{"formula": "Cd2SeTe", "sg": "Pmmn, No. 59", "xc": "BLYP", "mean density of states in a window of roughly ±0.2 eV centred on E_F [states/eV per atom]": 0.327}
{"formula": "BaPbBi2", "sg": "Cmcm, No. 63", "xc": "HSE", "mean density of states in a window of roughly ±0.2 eV centred on E_F [states/eV per atom]": 0.325}
{"formula": "IrNi", "sg": "Pm-3m, No. 221", "xc": "HSE", "mean density of states in a window of roughly ±0.2 eV centred on E_F [states/eV per atom]": 0.688, "average Fermi velocity [10⁵ m/s]": 6.009}
{"formula": "AgScInAl", "sg": "Pmmm, No. 47", "case": "-0.75% uniaxial deformation along [010]", "xc": "GGA-PBEsol", "mean density of states in a window of roughly ±0.2 eV centred on E_F [states/eV per atom]": 0.519, "average Fermi velocity [10⁵ m/s]": 6.140, "strain energy per atom [meV atom⁻¹]": 0.383, "axial stress under uniaxial loading (tensile positive) [GPa]": -0.783}
{"formula": "Sr2TiIrO6", "sg": "C2/m, No. 12", "case": "in the unit cell of Sr2HfIrO6", "xc": "AM05", "mean density of states in a window of roughly ±0.2 eV centred on E_F [states/eV per atom]": 0.461}
{"formula": "TaNb6", "sg": "I4/mmm, No. 139", "xc": "DFT-LDA", "mean density of states in a window of roughly ±0.2 eV centred on E_F [states/eV per atom]": 1.557}
{"formula": "Pb2FeMoO6", "sg": "P4/mmm, No. 123", "xc": "GGA-PBEsol", "mean density of states in a window of roughly ±0.2 eV centred on E_F [states/eV per atom]": 0.288, "spin polarisation near the Fermi level [%]": -52.88, "highest spin moment of any atom [μ_B]": 3.404}
{"formula": "VSe", "sg": "P63/mmc", "case": "+1.6% uniaxial strain along [1-100]", "xc": "PBEsol+SOC", "remark": "not the ground state", "mean density of states in a window of roughly ±0.2 eV centred on E_F [states/eV per atom]": 0.983, "highest spin moment of any atom [μ_B]": 2.306, "largest single-atom μ_orb (magnitude) [μ_B]": 0.039}
{"formula": "Mn4CuC2As", "sg": "P-6m2, No. 187", "xc": "r2SCAN+rVV10", "mean density of states in a window of roughly ±0.2 eV centred on E_F [states/eV per atom]": 0.389, "spin polarisation near the Fermi level [%]": -20.20, "highest spin moment of any atom [μ_B]": 2.640}
{"formula": "Rh5Ag3", "sg": "Pmm2", "case": "on the lattice of Co5Ag3", "xc": "r²SCAN", "remark": "doubtful", "mean density of states in a window of roughly ±0.2 eV centred on E_F [states/eV per atom]": 1.144}
{"formula": "monoclinic Pt3Si", "case": "(001)-plane biaxial strain: +1.5%, cell clamped out of plane", "xc": "HSE", "mean density of states in a window of roughly ±0.2 eV centred on E_F [states/eV per atom]": 0.146}
{"formula": "CdAsI", "sg": "P2_1/m, No. 11", "case": "+1.5% isotropic strain within the (001) plane", "xc": "TASK", "mean density of states in a window of roughly ±0.2 eV centred on E_F [states/eV per atom]": 0.185}
{"formula": "CaPdPtGe2", "sg": "I-4m2, No. 119", "xc": "r2SCAN+SOC", "mean density of states in a window of roughly ±0.2 eV centred on E_F [states/eV per atom]": 0.501}
{"formula": "MgZrAu", "sg": "P-62m, No. 189", "xc": "GGA-PBEsol", "mean density of states in a window of roughly ±0.2 eV centred on E_F [states/eV per atom]": 0.771, "G_Hill [GPa]": 32.64, "VRH-averaged elastic modulus E [GPa]": 89.20, "C11 [GPa]": 164.7, "C12 [GPa]": 67.90, "C13 [GPa]": 107.3}
{"formula": "Ta6V2Pd", "sg": "Immm, No. 71", "case": "+1% uniaxial deformation along [010]", "xc": "HSE", "mean density of states in a window of roughly ±0.2 eV centred on E_F [states/eV per atom]": 0.649, "strain energy per atom [meV atom⁻¹]": 1.189, "axial stress under uniaxial loading (tensile positive) [GPa]": 2.192}
{"formula": "3R-Ta2CS2", "case": "+3% isotropic strain within the (0001) plane", "xc": "HISS", "mean density of states in a window of roughly ±0.2 eV centred on E_F [states/eV per atom]": 0.228}
{"formula": "BaNiPb3", "sg": "I4mm, No. 107", "xc": "r²SCAN", "mean density of states in a window of roughly ±0.2 eV centred on E_F [states/eV per atom]": 0.387}
{"formula": "Ta2CdBr6", "sg": "C2/m, No. 12", "xc": "rev-vdW-DF2", "mean density of states in a window of roughly ±0.2 eV centred on E_F [states/eV per atom]": 0.357}
{"formula": "MAX-phase Ta2GaC", "xc": "vdW-DF-C09", "mean density of states in a window of roughly ±0.2 eV centred on E_F [states/eV per atom]": 0.386}
{"formula": "Ta5AgIn4", "sg": "P4/mmm, No. 123", "case": "at 8 GPa", "xc": "DFT-LDA", "mean density of states in a window of roughly ±0.2 eV centred on E_F [states/eV per atom]": 0.562}
{"formula": "VPd3", "sg": "P6_3/mmc, No. 194", "xc": "HISS", "mean density of states in a window of roughly ±0.2 eV centred on E_F [states/eV per atom]": 0.209, "highest spin moment of any atom [μ_B]": 2.505}
{"formula": "Mo2VSi2", "sg": "P4/mbm", "case": "-2.4% biaxial strain in the (001) plane", "xc": "LAK", "mean density of states in a window of roughly ±0.2 eV centred on E_F [states/eV per atom]": 0.650}
{"formula": "TiMnCoGa", "sg": "F-43m", "case": "-2.4% biaxial strain in the (001) plane, other dimensions held", "xc": "mTASK", "mean density of states in a window of roughly ±0.2 eV centred on E_F [states/eV per atom]": 0.462, "average Fermi velocity [10⁵ m/s]": 3.164, "spin polarisation near the Fermi level [%]": -12.28, "highest spin moment of any atom [μ_B]": 3.825}
{"formula": "Y3C2", "sg": "R-3m", "xc": "mBEEF", "mean density of states in a window of roughly ±0.2 eV centred on E_F [states/eV per atom]": 0.257}